Computed values

crystal	symmetry	case	functional	remark	zinc-67 nuclear quadrupole coupling constant (NQCC) [MHz]
wurtzite zinc oxide	P63mc, no. 186	complex formed by a missing zinc atom and nitrogen replacing oxygen, charge 0, spin 1/2, about C1 symmetry, nucleus: Zn with 3 O at 1.96 to 2.02 Å and 1 N at 1.99 Å, 1.99 Å from the atom with the most spin	PBEsol on HSE06 geometries	this charge is never the stable one; the sign means little, as η is near 1	-16.1